{"formula": "monoclinic HfO2", "case": "substitutional Ag on the Hf site, charge +2, spin 1/2, about C1 symmetry, nucleus: Hf with 7 O at 2.01 to 2.28 Å, 2.2 Å from the atom with the most spin, mean of 2 alike", "xc": "HSE06", "remark": "the isotropic part lacks core polarization", "principal ¹⁷⁷Hf hyperfine value (smallest in size) [MHz]": -13.5, "principal ¹⁷⁷Hf hyperfine value (middle in size) [MHz]": -15.2, "principal ¹⁷⁷Hf hyperfine value (largest in size) [MHz]": -16.4}
{"formula": "ordered Hf0.5Zr0.5O2", "sg": "Pc", "case": "La-La pair (La_Zr–La_Zr), polar orthorhombic phase, Hf and Zr in alternate (001) planes, charge -1, spin 1/2, about C1 symmetry, nucleus: Hf with 7 O at 1.98 to 2.30 Å, 3.97 Å from the atom with the most spin", "xc": "HSE06", "remark": "this charge is never the stable one; the isotropic part lacks core polarization", "principal ¹⁷⁷Hf hyperfine value (smallest in size) [MHz]": 9.82, "principal ¹⁷⁷Hf hyperfine value (middle in size) [MHz]": 10.1, "principal ¹⁷⁷Hf hyperfine value (largest in size) [MHz]": 24.7}